First-principles data

| Formula | Space group | Functional | net spin moment [Bohr magnetons per atom] |
|---|---|---|---|
| monoclinic TlNiF$_{5}$ | C2/c | r2SCAN+U | 0.00 |
| BiTeI | P3m1 | vdW-DF-cx | 0.00 |
| orthorhombic CsMgScF$_{6}$ | Imma | r²SCAN | 0.00 |
| orthorhombic NaCu$_{3}$O$_{2}$ | Ibam | r²SCAN | 0.00 |
| orthorhombic PdTlPb$_{2}$ | Cmce | r²SCAN | 0.00 |
| CsTaS3 | Cmc21 | GGA-PBE | 0.00 |
| monoclinic YFeGe$_{2}$ | P2$_{1}$/m | r²SCAN | 0.00 |
| PdI2Br | C2/c | r2SCAN+rVV10 | 0.00 |